Relaxed structures from a DFT study of the N vacancy at the perfect basal screw dislocation in GaN (P63mc)

They can include metastable forms and reference structures, such as a clean host or a free molecule. Learned potentials proposed many of the starting structures, and made any amorphous part.

The defect in the dipole's cell (Ga288N287, charge -3), relaxed in r2SCAN:
575
Lattice="16.6421 -15.5336 1.5917 16.5744 15.5336 -1.592 0 0 12.7345" pbc="T T T"
N 23.264 7.457 -0.709
Ga 10.364 8.086 -0.606
N 21.41 4.906 -0.454
N 12.206 7.45 -0.463
Ga 21.429 8.095 -0.535
N 21.433 10.047 -0.501
Ga 12.202 10.677 -0.455
Ga 12.217 5.498 -0.416
N 17.737 7.462 -0.419
Ga 15.897 8.094 -0.399
N 15.899 10.043 -0.388
Ga 17.737 10.683 -0.392
N 15.902 4.867 -0.328
Ga 17.737 5.512 -0.349
N 17.732 12.633 -0.31
Ga 15.892 13.269 -0.272
N 12.207 2.262 -0.196
N 17.719 2.278 -0.185
Ga 15.889 2.915 -0.174
N 15.913 -0.318 0.102
Ga 17.738 0.328 0.052
Ga 23.072 0.435 0.104
Ga 12.241 0.316 0.163
N 3.858 2.279 0.22
Ga 29.719 2.899 0.238
N 17.766 -2.903 0.296
Ga 15.928 -2.267 0.276
N 12.248 -2.921 0.376
Ga 21.445 -2.242 0.384
N 10.432 -0.326 0.365
N 25.976 2.257 0.37
Ga 10.413 -2.269 0.523
N 10.405 -5.5 0.647
Ga 7.61 2.904 0.569
N 7.612 4.857 0.625
Ga 26.046 5.481 0.631
Ga 23.318 -4.795 0.701
N 23.314 -2.809 0.728
Ga 6.701 -4.849 0.929
Ga 24.182 2.923 0.916
N 24.209 4.878 0.925
Ga 24.201 8.08 0.868
N 27.009 -5.496 0.978
N 6.689 -2.895 0.958
Ga 9.441 5.49 0.974
N 9.43 7.445 0.97
Ga 26.987 -2.249 1.135
N 20.499 7.467 1.073
Ga 13.135 8.086 1.135
N 13.141 10.033 1.133
Ga 20.505 10.681 1.109
Ga 4.855 -2.269 1.177
N 9.395 2.247 1.242
N 13.148 4.858 1.196
N 18.662 4.875 1.244
Ga 20.5 5.518 1.152
N 14.977 7.453 1.193
Ga 18.661 8.097 1.167
N 18.663 10.047 1.189
Ga 14.975 10.677 1.208
N 28.831 -2.909 1.255
Ga 6.645 0.354 1.317
N 20.475 2.281 1.298
Ga 14.982 5.502 1.254
N 14.975 12.625 1.303
Ga 18.658 13.27 1.289
N 4.837 -0.319 1.4
N 26.887 -0.32 1.377
N 14.971 2.271 1.436
Ga 13.136 2.91 1.386
Ga 18.652 2.922 1.382
N 32.532 -0.317 1.49
Ga 1.143 0.331 1.501
Ga 28.745 0.305 1.503
Ga 20.486 0.329 1.612
N 18.658 -0.315 1.667
Ga 15.001 0.321 1.684
N 14.988 -13.263 1.754
Ga 18.679 -12.608 1.77
N 13.178 -0.324 1.77
N 28.776 2.254 1.817
N 18.697 -10.657 1.925
Ga 15.004 -10.036 1.936
N 15.01 -2.91 1.888
Ga 13.171 -2.273 1.941
Ga 18.693 -2.261 1.878
Ga 9.445 0.317 1.949
Ga 4.795 2.93 1.85
N 13.17 -10.682 2.006
Ga 20.535 -10.013 2.009
N 15.006 -8.083 1.997
Ga 18.696 -7.433 2.011
N 18.701 -5.484 1.991
Ga 15.009 -4.86 1.985
N 20.531 -2.893 1.99
N 6.589 2.245 2.033
Ga 26.928 2.849 1.997
N 20.536 -8.063 2.101
Ga 13.163 -7.455 2.066
N 13.172 -5.504 2.07
Ga 20.542 -4.839 2.07
N 9.466 -8.094 2.232
N 9.464 -2.911 2.157
N 26.972 4.82 2.189
Ga 6.664 5.493 2.206
Ga 24.235 -7.438 2.322
N 24.244 -5.479 2.305
Ga 9.472 -4.86 2.252
Ga 24.278 -2.213 2.41
N 7.634 -5.496 2.498
Ga 7.641 -2.256 2.539
Ga 23.34 0.317 2.48
Ga 23.281 5.476 2.55
N 23.269 7.439 2.48
Ga 26.083 -4.861 2.567
N 23.267 2.312 2.613
N 10.389 4.851 2.603
Ga 10.37 8.072 2.576
N 26.086 -2.914 2.706
N 21.433 4.871 2.732
N 12.213 7.444 2.72
Ga 21.436 8.089 2.651
N 21.435 10.043 2.683
Ga 12.221 10.659 2.728
N 3.92 -2.901 2.769
N 7.689 -0.315 2.752
Ga 10.376 2.904 2.83
Ga 21.437 2.911 2.842
Ga 12.221 5.494 2.767
Ga 17.744 5.505 2.835
N 17.739 7.457 2.765
Ga 15.9 8.09 2.785
N 15.902 10.04 2.795
Ga 17.74 10.682 2.792
Ga 29.776 -2.268 2.865
N 15.907 4.864 2.856
N 17.735 12.632 2.874
Ga 15.896 13.268 2.91
N 29.775 -0.323 3.037
Ga 3.901 0.342 3.041
N 12.207 2.261 2.987
N 17.733 2.277 2.999
Ga 15.9 2.913 3.01
N 2.075 -0.314 3.064
Ga 31.597 0.324 3.094
N 21.531 -0.304 3.193
Ga 25.895 0.235 3.219
Ga 17.769 0.329 3.247
N 17.751 -13.256 3.338
N 15.936 -0.317 3.291
Ga 12.241 0.315 3.347
Ga 15.917 -12.619 3.355
N 3.857 2.278 3.401
Ga 29.723 2.905 3.408
N 15.934 -10.668 3.513
Ga 17.77 -10.023 3.52
N 17.772 -2.899 3.484
Ga 15.934 -2.266 3.462
N 10.432 -0.327 3.549
N 21.462 -10.652 3.602
Ga 12.228 -10.054 3.617
N 17.771 -8.072 3.596
Ga 15.93 -7.443 3.586
N 15.936 -5.493 3.579
Ga 17.775 -4.848 3.573
N 12.247 -2.922 3.56
Ga 21.495 -2.236 3.569
N 26.004 2.221 3.626
N 12.234 -8.097 3.663
Ga 21.468 -7.434 3.71
N 21.476 -5.483 3.68
Ga 12.242 -4.87 3.666
Ga 10.413 -2.27 3.706
Ga 10.394 -7.46 3.812
N 10.404 -5.505 3.831
Ga 7.609 2.902 3.752
N 7.612 4.855 3.808
Ga 26.039 5.463 3.819
N 23.303 -8.086 3.89
Ga 23.316 -4.842 3.885
N 23.305 -2.892 3.922
Ga 6.702 -4.851 4.113
N 6.689 -2.897 4.142
N 24.211 4.825 4.131
Ga 24.203 8.076 4.052
N 27.026 -5.515 4.158
Ga 24.202 2.836 4.176
Ga 9.443 5.485 4.158
N 9.436 7.437 4.155
Ga 20.511 5.503 4.33
N 20.503 7.456 4.254
Ga 13.139 8.078 4.321
Ga 18.665 8.092 4.35
N 13.147 10.024 4.324
Ga 20.506 10.679 4.293
N 28.887 -2.936 4.438
Ga 4.855 -2.27 4.361
Ga 27.059 -2.281 4.35
N 9.394 2.246 4.424
N 13.15 4.856 4.38
N 18.671 4.868 4.428
Ga 14.984 5.498 4.436
N 14.98 7.449 4.377
N 18.664 10.043 4.373
Ga 14.98 10.673 4.394
Ga 6.643 0.353 4.501
N 20.505 2.278 4.479
N 14.989 12.621 4.492
Ga 18.659 13.27 4.474
N 27.131 -0.36 4.587
N 4.835 -0.32 4.583
N 14.973 2.269 4.615
Ga 13.138 2.908 4.568
Ga 18.673 2.914 4.561
N 32.535 -0.316 4.668
Ga 1.147 0.331 4.682
Ga 28.891 0.32 4.674
N 18.746 -0.305 4.838
Ga 20.612 0.339 4.775
N 14.991 -13.261 4.931
Ga 18.677 -12.61 4.95
Ga 15.006 0.321 4.863
N 13.181 -0.325 4.952
N 28.823 2.265 5.007
Ga 4.794 2.928 5.034
N 18.695 -10.658 5.106
Ga 15.005 -10.034 5.115
N 15.01 -2.911 5.07
Ga 13.172 -2.274 5.123
Ga 18.715 -2.254 5.057
Ga 9.442 0.317 5.131
N 13.171 -10.679 5.183
Ga 20.534 -10.018 5.192
N 15.007 -8.082 5.178
Ga 13.163 -7.456 5.245
Ga 18.697 -7.434 5.194
N 18.704 -5.484 5.173
Ga 15.009 -4.86 5.167
Ga 20.546 -4.841 5.249
N 20.547 -2.889 5.165
N 6.588 2.244 5.217
Ga 26.979 2.882 5.194
N 20.534 -8.069 5.285
N 13.172 -5.505 5.251
N 9.463 -2.912 5.34
N 9.463 -8.106 5.417
Ga 9.471 -4.861 5.435
N 26.991 4.839 5.377
Ga 6.663 5.489 5.391
Ga 24.239 -7.453 5.507
N 24.254 -5.503 5.489
Ga 24.319 -2.269 5.538
N 24.557 -0.41 5.451
N 7.634 -5.499 5.681
Ga 7.639 -2.257 5.722
Ga 23.282 5.474 5.73
N 23.27 7.436 5.663
Ga 26.102 -4.89 5.751
N 10.389 4.848 5.789
Ga 10.371 8.067 5.767
Ga 21.436 8.086 5.832
N 26.129 -2.97 5.883
N 7.687 -0.316 5.935
N 23.22 2.249 5.868
N 21.431 4.874 5.923
N 12.215 7.44 5.906
N 17.74 7.455 5.947
N 21.435 10.04 5.866
Ga 12.219 10.657 5.914
N 3.92 -2.903 5.953
Ga 10.375 2.902 6.013
Ga 21.42 2.922 6.049
N 15.908 4.862 6.039
Ga 12.221 5.492 5.951
Ga 17.745 5.504 6.014
Ga 15.9 8.088 5.969
N 15.903 10.038 5.983
Ga 17.741 10.68 5.976
Ga 29.794 -2.274 6.058
N 17.738 12.63 6.06
Ga 15.9 13.267 6.101
N 2.075 -0.314 6.25
Ga 3.901 0.342 6.225
Ga 26.139 0.263 6.229
N 12.206 2.26 6.168
N 17.737 2.274 6.172
Ga 15.902 2.911 6.188
N 29.819 -0.328 6.25
Ga 31.628 0.324 6.292
Ga 17.791 0.326 6.406
N 17.754 -13.256 6.52
Ga 15.921 -12.618 6.534
N 15.95 -0.316 6.462
N 21.476 -0.323 6.466
Ga 12.238 0.315 6.526
Ga 23.27 0.36 6.483
Ga 15.939 -2.266 6.64
N 3.858 2.278 6.586
Ga 29.75 2.912 6.6
N 15.935 -10.667 6.693
Ga 17.771 -10.023 6.702
N 12.246 -2.923 6.741
N 17.777 -2.898 6.657
N 10.43 -0.327 6.73
N 21.461 -10.654 6.786
Ga 12.244 -10.045 6.8
N 12.239 -8.091 6.846
N 17.772 -8.073 6.778
Ga 15.931 -7.442 6.768
N 15.938 -5.492 6.76
Ga 12.243 -4.87 6.847
Ga 17.777 -4.848 6.753
Ga 21.492 -2.271 6.76
N 26.033 2.231 6.793
Ga 21.467 -7.439 6.892
N 21.473 -5.489 6.861
Ga 10.412 -2.27 6.888
Ga 7.609 2.902 6.937
Ga 10.396 -7.46 6.992
N 10.405 -5.506 7.013
N 7.611 4.854 6.994
Ga 26.051 5.48 7.001
N 23.302 -8.091 7.076
Ga 23.317 -4.855 7.06
N 23.307 -2.916 7.07
Ga 24.203 8.083 7.232
Ga 6.701 -4.851 7.295
N 6.688 -2.897 7.325
N 24.22 4.842 7.316
Ga 9.443 5.484 7.344
N 9.433 7.435 7.342
N 27.028 -5.524 7.358
Ga 24.228 2.88 7.363
N 20.499 7.461 7.437
Ga 4.854 -2.269 7.545
Ga 27.048 -2.291 7.516
Ga 20.502 5.511 7.514
Ga 13.136 8.081 7.506
Ga 18.662 8.095 7.532
N 13.143 10.028 7.512
Ga 20.505 10.68 7.475
N 28.882 -2.935 7.624
N 9.395 2.247 7.609
N 13.147 4.857 7.565
N 18.662 4.872 7.612
Ga 14.981 5.5 7.617
N 14.978 7.45 7.56
N 18.663 10.045 7.558
Ga 14.977 10.675 7.578
Ga 6.643 0.354 7.685
N 20.473 2.277 7.673
Ga 13.134 2.908 7.749
Ga 18.65 2.919 7.747
N 14.981 12.622 7.678
Ga 18.659 13.27 7.661
N 27.118 -0.358 7.767
N 4.834 -0.319 7.768
N 14.969 2.269 7.792
N 32.547 -0.318 7.869
Ga 1.154 0.331 7.874
Ga 28.893 0.316 7.868
N 18.696 -0.313 8.032
Ga 14.999 0.32 8.032
Ga 20.528 0.339 8.008
N 15.012 -13.26 8.12
Ga 18.678 -12.61 8.134
N 13.176 -0.325 8.128
N 15.01 -2.911 8.247
Ga 18.701 -2.263 8.242
N 28.832 2.266 8.188
Ga 4.794 2.929 8.219
N 18.695 -10.659 8.289
Ga 15.014 -10.031 8.3
Ga 15.01 -4.86 8.349
Ga 13.171 -2.274 8.303
Ga 9.443 0.317 8.315
N 13.181 -10.673 8.369
Ga 20.534 -10.019 8.376
N 15.01 -8.08 8.362
Ga 13.167 -7.451 8.428
Ga 18.696 -7.436 8.377
N 13.173 -5.502 8.434
N 18.7 -5.487 8.355
Ga 20.543 -4.848 8.433
N 20.534 -2.898 8.35
N 6.588 2.244 8.402
Ga 26.993 2.898 8.362
N 20.534 -8.071 8.469
N 9.464 -2.91 8.523
N 24.36 -0.327 8.466
N 9.466 -8.096 8.601
Ga 9.473 -4.859 8.616
N 26.998 4.852 8.558
Ga 6.664 5.492 8.577
Ga 24.238 -7.452 8.693
N 24.248 -5.502 8.674
Ga 24.265 -2.243 8.664
N 23.267 7.451 8.843
N 7.635 -5.495 8.864
Ga 26.085 -4.868 8.929
Ga 7.64 -2.256 8.905
Ga 23.272 5.495 8.908
Ga 10.365 8.08 8.948
N 23.197 2.256 9.041
N 10.388 4.85 8.975
Ga 21.431 8.095 9.014
N 21.435 10.046 9.049
N 3.92 -2.902 9.137
N 26.082 -2.929 9.052
N 7.688 -0.315 9.118
N 21.424 4.884 9.104
Ga 12.218 5.496 9.135
N 12.208 7.447 9.09
N 17.735 7.461 9.13
Ga 12.207 10.668 9.096
Ga 29.784 -2.273 9.244
Ga 10.376 2.904 9.199
Ga 21.401 2.931 9.231
N 15.898 4.866 9.222
Ga 17.734 5.51 9.197
Ga 15.896 8.092 9.153
N 15.899 10.042 9.168
Ga 17.737 10.683 9.16
N 17.731 12.633 9.244
Ga 26.05 0.299 9.313
Ga 15.891 13.269 9.287
N 2.075 -0.314 9.441
N 29.805 -0.327 9.447
Ga 3.901 0.343 9.412
N 12.207 2.261 9.353
N 17.711 2.277 9.354
Ga 15.883 2.916 9.37
Ga 31.618 0.324 9.484
N 15.909 -0.321 9.641
Ga 17.731 0.328 9.584
N 17.761 -13.256 9.708
Ga 15.929 -12.616 9.725
N 21.431 -0.315 9.657
Ga 12.24 0.315 9.709
N 17.765 -2.907 9.839
Ga 15.929 -2.269 9.823
Ga 23.236 0.368 9.775
N 3.859 2.279 9.772
Ga 29.747 2.912 9.787
N 15.938 -10.666 9.881
Ga 17.774 -10.023 9.888
N 15.934 -5.493 9.944
Ga 17.774 -4.854 9.936
N 12.248 -2.92 9.924
Ga 21.464 -2.263 9.948
N 10.432 -0.326 9.913
N 26.002 2.253 9.939
N 21.461 -10.651 9.972
Ga 12.252 -10.037 9.984
N 12.242 -8.085 10.03
N 17.772 -8.073 9.963
Ga 15.931 -7.443 9.953
N 21.471 -5.49 10.044
Ga 12.245 -4.867 10.031
Ga 21.467 -7.439 10.075
Ga 10.413 -2.269 10.072
Ga 7.61 2.904 10.121
Ga 10.4 -7.451 10.175
N 10.406 -5.5 10.195
Ga 23.308 -4.838 10.236
N 23.29 -2.892 10.235
N 7.612 4.857 10.178
Ga 26.053 5.496 10.179
N 23.303 -8.086 10.264
Ga 24.202 8.088 10.416
N 27.013 -5.505 10.537
Ga 6.702 -4.848 10.478
N 6.69 -2.894 10.509
Ga 24.202 2.932 10.511
N 24.219 4.881 10.485
Ga 9.441 5.492 10.526
N 9.428 7.447 10.524
N 20.495 7.471 10.619
Ga 4.856 -2.268 10.728
Ga 27.015 -2.264 10.684
N 13.145 4.859 10.749
Ga 20.489 5.524 10.693
N 14.974 7.454 10.744
Ga 13.132 8.088 10.689
Ga 18.658 8.099 10.716
N 13.134 10.037 10.693
N 18.662 10.049 10.74
Ga 20.504 10.682 10.659
N 28.851 -2.921 10.804
N 9.396 2.247 10.793
N 20.435 2.286 10.844
N 18.651 4.88 10.792
Ga 14.979 5.503 10.804
Ga 14.97 10.679 10.761
Ga 18.659 13.271 10.842
N 27.03 -0.325 10.897
Ga 6.645 0.354 10.869
Ga 13.133 2.91 10.936
Ga 18.623 2.929 10.925
N 14.962 12.629 10.86
N 4.837 -0.319 10.952
Ga 28.833 0.317 11.04
N 14.968 2.27 10.983
N 32.53 -0.317 11.062
Ga 1.143 0.331 11.062
N 18.615 -0.321 11.195
Ga 14.994 0.32 11.225
Ga 20.424 0.343 11.155
N 15.009 -13.26 11.305
Ga 18.679 -12.609 11.322
N 13.173 -0.324 11.317
N 15.009 -2.911 11.435
Ga 18.686 -2.265 11.423
N 28.806 2.266 11.363
Ga 4.796 2.93 11.403
N 18.696 -10.657 11.476
Ga 15.014 -10.031 11.486
N 15.01 -8.08 11.547
N 18.696 -5.49 11.541
Ga 15.009 -4.86 11.535
N 20.519 -2.915 11.53
Ga 13.17 -2.273 11.489
N 24.27 -0.291 11.547
Ga 9.445 0.317 11.499
Ga 26.969 2.902 11.526
N 13.181 -10.673 11.555
Ga 20.535 -10.014 11.563
Ga 13.167 -7.45 11.615
Ga 18.694 -7.437 11.563
N 13.172 -5.501 11.619
Ga 20.538 -4.854 11.615
N 6.589 2.245 11.585
N 20.536 -8.063 11.657
N 9.465 -2.909 11.707
N 26.989 4.852 11.735
N 9.467 -8.084 11.782
Ga 9.474 -4.858 11.801
Ga 24.237 -2.213 11.834
Ga 6.664 5.496 11.758
Ga 24.233 -7.432 11.878
N 24.236 -5.473 11.862
N 7.635 -5.491 12.047
Ga 26.075 -4.846 12.11
Ga 7.641 -2.256 12.089
N 23.167 2.338 12.136
Ga 23.264 5.502 12.088
N 26.055 -2.901 12.228
N 10.387 4.853 12.156
N 3.92 -2.9 12.32
N 7.69 -0.315 12.302
Ga 29.76 -2.266 12.425
Ga 10.376 2.905 12.382
Ga 21.373 2.958 12.384
Ga 25.977 0.329 12.473
N 2.077 -0.314 12.621
N 29.741 -0.321 12.631
Ga 3.902 0.343 12.594
N 21.279 -0.338 12.733
Ga 31.576 0.321 12.669
N 17.755 -13.255 12.893
Ga 15.921 -12.619 12.914
N 15.935 -10.668 13.068
Ga 17.771 -10.023 13.074
N 17.77 -8.073 13.149
Ga 15.929 -7.443 13.139
N 15.934 -5.493 13.13
Ga 17.773 -4.851 13.123
N 21.463 -10.651 13.155
Ga 12.247 -10.041 13.168
N 12.24 -8.088 13.214
N 21.483 -5.466 13.233
Ga 12.244 -4.868 13.217
Ga 21.472 -7.423 13.262
N 23.302 -8.082 13.444
Ga 10.398 -7.453 13.362
